Computed values

r2SCAN meta-GGA predicts that In2NAs [R3m] has a volume of 22 Å³/atom.